DFT results

1. RuMg₂Cl₆ (#12), hydrogen interstitial: the study of a defect (r2SCAN+rVV10, against HSE06's band edges) defect's formation energy in mid-gap, under the growth that favours it 1.93 eV
2. Pd₂Y₂O₇ (#227), calcium incorporated on the yttrium sublattice: the study of a defect (r2SCAN+rVV10, against HSE06's band edges, with one trapped carrier's self-interaction removed) defect's formation energy in mid-gap, under the growth that favours it 1.46 eV
3. Hf₃Sc₄O₁₂ (#146), copper interstitial: the study of a defect (r2SCAN, against HSE06's band edges) defect's formation energy in mid-gap, under the growth that favours it 2.68 eV, mid-gap cost of interstitial Cu from its element 2.68 eV
4. wurtzite MgTe, lithium incorporated on the magnesium sublattice: the study of a defect (r2SCAN+rVV10, against HSE06's band edges, with one trapped carrier's self-interaction removed) defect's formation energy in mid-gap, under the growth that favours it 0.09 eV
5. π-GeS (#198), nitrogen incorporated on the sulfur sublattice: the study of a defect (r2SCAN+rVV10, against HSE06's band edges, with one trapped carrier's self-interaction removed) defect's formation energy in mid-gap, under the growth that favours it 1.81 eV
6. ErOF (#14), sodium interstitial: the study of a defect (r2SCAN, against HSE06's band edges, with one trapped carrier's self-interaction removed) defect's formation energy in mid-gap, under the growth that favours it 0.37 eV, mid-gap cost of interstitial Na from its element 0.37 eV
7. Sr2HfGeO6 (I4/m), interstitial Cu: the study of a defect (r2SCAN, against HSE06's band edges) defect's formation energy in mid-gap, under the growth that favours it 4.66 eV, mid-gap cost of interstitial Cu from its element 4.66 eV
8. WN₂ (#181), hydrogen interstitial: the study of a defect (r2SCAN, against HSE06's band edges) defect's formation energy in mid-gap, under the growth that favours it -0.45 eV
9. TaCu₂AgTe₄ (#111), hydrogen interstitial: the study of a defect (r2SCAN, against HSE06's band edges) defect's formation energy in mid-gap, under the growth that favours it 1.86 eV
10. Ag3In2(PO4)3 (C2/c), Si on P's site: the study of a defect (r2SCAN+rVV10, against HSE06's band edges, with one trapped carrier's self-interaction removed) defect's formation energy in mid-gap, under the growth that favours it 1.07 eV
11. Li₂NaAs (#225), hydrogen interstitial: the study of a defect (r2SCAN+rVV10, against HSE06's band edges, with one trapped carrier's self-interaction removed) defect's formation energy in mid-gap, under the growth that favours it 1.86 eV
12. InDyS₂ (#166), hydrogen interstitial: the study of a defect (r2SCAN+rVV10, against HSE06's band edges) defect's formation energy in mid-gap, under the growth that favours it 1.40 eV, formation energy of interstitial H⁺ at the valence-band top 1.31 eV
13. AuBaK₂BO₃ (#194), hydrogen interstitial: the study of a defect (r2SCAN, against HSE06's band edges) defect's formation energy in mid-gap, under the growth that favours it 0.32 eV
14. AlMg₂LiTe₄ (#121), antimony incorporated on the tellurium sublattice: the study of a defect (r2SCAN+rVV10, against HSE06's band edges) defect's formation energy in mid-gap, under the growth that favours it 1.14 eV
15. Mo₃W₄PdS₁₄ (#146), hydrogen interstitial: the study of a defect (r2SCAN+rVV10, against HSE06's band edges) defect's formation energy in mid-gap, under the growth that favours it 1.84 eV
16. In₂SeS₂ (#70), chlorine incorporated on the sulfur sublattice: the study of a defect (r2SCAN, against HSE06's band edges) defect's formation energy in mid-gap, under the growth that favours it -0.28 eV
17. Mg₃B₂N₄ (#199), zinc incorporated on the magnesium sublattice: the study of a defect (r2SCAN, against HSE06's band edges, with one trapped carrier's self-interaction removed) defect's formation energy in mid-gap, under the growth that favours it 1.14 eV
18. RbGaSi2S6 (P1), Zn on Ga's site: the study of a defect (r2SCAN, against HSE06's band edges) defect's formation energy in mid-gap, under the growth that favours it -0.17 eV
19. calcium-ferrite-type CaGa2O4 (Pnma), interstitial Ag: the study of a defect (r2SCAN, against HSE06's band edges) defect's formation energy in mid-gap, under the growth that favours it 6.11 eV, mid-gap cost of interstitial Ag from its element 6.11 eV